## TiNiAl3 [Cmcm]
PBEsol results
remark: doubtful: the cell and its end members may not have kept one structure
energy of mixing from Ti2Al3 and Ni2Al3 in the I4/mmm structure: 132.4 meV/atom